* reaction SiH3N(CH3)2* → N(CH3)2* + SiH3* on Si-terminated PtSi(011) (axes b < a < c) precovered with 5.1 F per nm², slab area 1.58 × 10⁻¹⁴ cm² per cell: harmonic transition-state theory on RPBE//rev-vdW-DF2 (remark: the surface itself rearranges; the layer rearranges into a higher form than its reference, and a lower one may exist; any barrier to entering the layer is left out; may be too fast, as any rise to the separated fragments isn't counted) decadic logarithm of the reactive sticking coefficient at 300 °C in the absence of blocking by the layer -20.7
* amorphous oxide of In and Ga in the atomic ratio 2:1, O atom (bonded to 3 Ga; 2.42 Å from the defect) at interstitial H (charge +1; as a hydroxyl; nearest metals Ga at 2.4 Å, In at 2.6 Å, Ga at 2.7 Å, In at 2.7 Å and Ga at 2.8 Å): LAK on r²SCAN geometries (remark: such values missed their lab check; a learned potential made the glass) ¹⁷O quadrupole coupling constant (C_Q) 4.92 MHz
* pristine Ir(111), surface Ir atom (bonded to 9 Ir, and to W of the adsorbate; level with the adsorbate-free surface's top heavy atom) beside the adsorbed product of the step W(CO)6 → W(CO)5* + CO*, coverage = 0.98/nm2: r²SCAN+rVV10 (remark: the product may have lower forms) length of the shortest iridium–iridium bond 2.65 Å, max. Ir-Ir bond distance 2.82 Å, r(Ir_surf–W_ads) 2.63 Å
* β-Ga<sub>2</sub>O<sub>3</sub>(010), hydroxylated, terminal OH 5.8 nm⁻², bridging OH 5.8 nm⁻², reaction O-H* + GaMe2Cl → O-GaMeCl* + CH4 (first ligand exchange), slab model with a 1.37 nm² lateral cell: RPBE//r²SCAN+rVV10 (remark: not checked against measurements) binding energy before reaction (negative if bound) -0.26 eV, overall reaction energy, from separated reactants to separated products -0.80 eV, overall reaction energy at the best site found, separated reactants to separated products -1.22 eV, reaction energy ΔE, separated reactants → adsorbed products (before desorption) -0.72 eV, product desorption energy -0.08 eV
* β-Si<sub>3</sub>N<sub>4</sub>(0001) functionalized with 6.0 NH<sub>2</sub> and 6.0 NH per square nanometer, reaction NH2* + aniline → NHPh* + NH3 (surface group's replacement), simulation box cross-sectional area: 1.50 nm2: r²SCAN+rVV10 change in outward dipole moment per cell from the pre-reaction to the post-reaction surface (any gaseous product removed) -0.23 e Å
* elementary step Si<sub>3</sub>H<sub>8</sub>* → SiH<sub>3</sub>SiH<sub>2</sub>SiH<sub>2</sub>* + H* on CoSi(100) (Co/Si termination) precovered with 1.9 cyclopentadienyl (Cp) per nm², slab area 1.56 × 10⁻¹⁴ cm² per cell: harmonic transition-state theory on optB88-vdW//rev-vdW-DF2 (remark: the same calculation in rev-vdW-DF2 missed its lab check on clean surfaces' barriers) decadic logarithm of the reactive sticking coefficient at 300 °C in the absence of blocking by the layer 0.0
* SiO<sub>2</sub> layer on Si<sub>0.75</sub>Ge<sub>0.25</sub>(110) strained to match silicon in-plane, Si dangling bond (backed by three Si, a centre of the Pb family) near the interface, 0.9 Å into the Si0.75Ge0.25 from interface 1, total charge 0, reaction: Si-H + H′2 → Si-H′ + HH′: r2SCAN meta-GGA (remark: one path at one site in one model; the same calculation in HSE06 missed its lab check) E<sub>a</sub>,fwd 2.61 eV, barrier height for the reverse reaction 2.59 eV, reaction energy 0.02 eV
* zinc blende cadmium telluride (F-43m), Re-on-Cd substitution (Re<sub>Cd</sub>), spin-polarized, total moment 4 μB at charge state +1 and 5 μB at charge state 0, not the lowest-energy structure but a metastable one at charge state +1: r2SCAN meta-GGA (remark: this method missed its lab check) trap level E<sub>t</sub> − E<sub>v</sub> (+/0) 0.53 eV, trap depth E<sub>c</sub> − E<sub>t</sub> (+/0) 0.64 eV